Simulation summary

DFT-PBEsol predicts that Ni4SiGeO8 [F-43m] (remark: doubtful) has a hole effective mass (harmonic mean over directions) of 9.288 mₑ, a largest single-site spin moment (m_max) of 1.548 Bohr magnetons and an excess enthalpy over a mechanical mixture of Fd-3m Ni2GeO4 and Fd-3m Ni2SiO4 of -76.88 meV atom⁻¹.
RPBE gives a slab model of the (111) surface of beryllium boride (Be2B) (film thickness ~11 Å) a work function φ of 4.47 eV.